{"compound": "R-3m Bi2Te3(0001) on P42/mnm TiO2(100)", "method": "r2SCAN+rVV10 with HSE06 band edges", "VBM of Bi2Te3 relative to TiO2 [eV]": 2.75, "CBM of Bi2Te3 relative to TiO2 [eV]": -0.54}
{"compound": "GeSb2Te4(0001) deposited on Rb2S3(110)", "method": "r2SCAN+rVV10 with HSE06 band edges", "remark": "this method missed its lab check", "VBM of GeSb2Te4 relative to Rb2S3 [eV]": 0.30, "CBM of GeSb2Te4 relative to Rb2S3 [eV]": -1.97}
{"compound": "GaP(100) deposited on InGaP2(001) [zincblende (100)], fit 3", "method": "r2SCAN+rVV10 with HSE06 band edges", "remark": "not checked against measurements", "VBM of GaP relative to InGaP2 [eV]": -0.14}
{"compound": "CuBr(100) deposited on AlInP2(001) [zincblende (100)], fit 4", "method": "r2SCAN+rVV10 with dielectric-dependent hybrid r2SCAN band edges", "remark": "this method missed its lab check", "VBM of CuBr relative to AlInP2 [eV]": 0.02}